Calculated properties

| Compound | Case | Method | Remark | Result |
|---|---|---|---|---|
| 2×2 adatom structure of clean Ge(111) | reaction Si(SiH3)4(g) → Si(SiH3)3* + SiH3* (dissociative adsorption; Si(SiH3)3 goes to the Ge adatom and SiH3 to the Ge rest atom) at an adatom and the nearest rest atom (bare Ge and bare Ge), 1.66 nm² cell | r2SCAN+rVV10 | not checked against measurements | adsorption energy prior to reaction, negative for binding -0.57 eV; E(product) − E(separated reactants) -1.60 eV |
| α-cristobalite SiO$_{2}$(101) slab with 4.9 single Si–OH groups per square nanometer of surface | reaction Y-O-H* + AlMe3 → Y-O-AlMe2* + CH4 (next cycle's ligand exchange; following O-H* + YCp3 → O-Y(C5H5)2* + CpH and then O-Y(C5H5)2* + H2O → O-Y(C5H5)(OH)* + CpH and then O-Y(C5H5)(OH)* + H2O → O-Y(OH)2* + CpH; the grafted Y is bonded to three O and one OH of the surface), 1.63 nm² cell | rev-vdW-DF2//r2SCAN+rVV10 | not checked against measurements; a surface group had already gained or lost an atom, unlike in the equation; the starting fragment isn't quite the equation's | adsorption energy prior to reaction (negative values indicate binding) -1.83 eV; overall reaction energy ΔE (isolated reactants → isolated products) -2.32 eV; ΔE (separated reactants → adsorbed products, before desorption) -2.39 eV; ΔE$_{des}$ (gaseous product) 0.07 eV |
| β-phase Si$_{3}$N$_{4}$(0001) with mixed surface termination, 6.0 NH$_{2}$ plus 6.0 NH per nm² | etch step (*N)2SiF2 + H(g) → (*N)SiF2• + *NH (H• breaking the Si-N back bond, from the N side; once the site has reacted with 1 HF; the site also has a dative bond to *NH2), 1.50 nm² cell | HSE06-D3(BJ)//r2SCAN+rVV10 | not checked against measurements | pre-reaction adsorption energy, negative for a bound state -0.01 eV |
| Si(111), with one H on each top Si atom | etch step (*Si)Si(OH)3 + H(g) → *Si• + SiH(OH)3(g) (H• breaking the last Si-Si back bond), 1.15 nm² cell | rev-vdW-DF2//r2SCAN+rVV10 | not checked against measurements | pre-reaction adsorption energy (negative = favorable) -0.07 eV; overall reaction energy (isolated reactants to isolated products) -0.99 eV; energy of the adsorbed products relative to the separated reactants -1.36 eV; E$_{des}$ of the gaseous product 0.37 eV |
| monoclinic HfO$_{2}$(001) bearing 7.6 bridging OH per nm² (hydroxylated) | reaction O-H* + SiH2(NEt2)2 → O-SiH2(NEt2)* + HNEt2 (first ligand exchange), 1.06 nm² cell | r2SCAN+rVV10 | not checked against measurements | adsorption energy prior to reaction (negative values indicate binding) -1.55 eV; overall reaction energy ΔE (isolated reactants → isolated products) -0.93 eV; energy of reaction ΔE$_{r}$ at the most favourable site studied (reactants and products both separated) -1.27 eV; ΔE (separated reactants → adsorbed products, before desorption) -1.52 eV; ΔE$_{des}$ (gaseous product) 0.59 eV |
| adsorbate-free GaP(110) | etch step *Ga + *PH2 + HBr(g) → *Ga-Br + PH3(g) (HBr turning PH2 into PH3; once the site has reacted with 2 HBr), 1.25 nm² cell | r2SCAN+rVV10 | not checked against measurements | pre-reaction adsorption energy, negative for a bound state -0.56 eV; overall reaction energy, separated reactants to separated products 0.52 eV; energy of reaction at the most favorable site found, from isolated reactants to desorbed products -0.88 eV; reaction energy before product desorption, relative to the separated reactants -0.49 eV |
| clean GaN(10-10) | reaction N2H4(g) → NH2* + NH2* (dissociative adsorption; NH2 goes to the Ga atom and NH2 to the N atom) at two bonded surface atoms (bare Ga and bare N), 1.32 nm² cell | rev-vdW-DF2//r2SCAN+rVV10 | not checked against measurements | adsorption energy prior to reaction, negative for binding -2.01 eV; E(product) − E(separated reactants) -1.84 eV |
| hydroxylated α-Al$_{2}$O$_{3}$(0001), with 15.3 bridging OH per nm² | reaction O-H* + SiHMe(OEt)2 → O-SiHMe(OEt)* + EtOH (first ligand exchange), 1.37 nm² cell | HSE06-D3(BJ)//r2SCAN+rVV10 | not checked against measurements | adsorption energy prior to reaction (negative values indicate binding) -1.01 eV; overall reaction energy ΔE (isolated reactants → isolated products) -0.37 eV; energy of reaction ΔE$_{r}$ at the most favourable site studied (reactants and products both separated) -0.60 eV; ΔE (separated reactants → adsorbed products, before desorption) -1.16 eV; ΔE$_{des}$ (gaseous product) 0.79 eV |